DFT results

r2SCAN+rVV10 predicts that C9F2KNb2Sc4Zr4 [R-3m] has a Young modulus of 265 GPa. r2SCAN+rVV10 gives AgCuMgSiTe4 [Pc] a Young modulus of 46 GPa. r2SCAN meta-GGA predicts that Nb6Ni16Ge3As4 [R-3m] has a Young modulus of 212 GPa. r2SCAN meta-GGA predicts that As5STh3 [C2/m] has a Young modulus of 136 GPa. r2SCAN meta-GGA predicts that Gd12Al17Si3O45N3 [P1] has a Young modulus of 274 GPa. r2SCAN meta-GGA predicts that As23Ga16SbSn3Zn5 [P1] has a Young modulus of 92 GPa. r2SCAN meta-GGA gives La8N16SrZr7 [P1] a Young modulus of 267 GPa. r2SCAN meta-GGA predicts that CsTi2W5Si14N28 [Pm] has a Young modulus of 114 GPa. r2SCAN+U gives Mg5NiO8Zn2 [P4/mmm] a Young modulus of 284 GPa. r2SCAN meta-GGA gives Ba4Cs2CuGe4Si25Zn4 [I-4] a Young modulus of 126 GPa. r2SCAN meta-GGA gives Al8Mo11N24Re [Amm2] a Young modulus of 487 GPa. r2SCAN+U gives Mn8O33Sb16 [P1] a Young modulus of 55 GPa.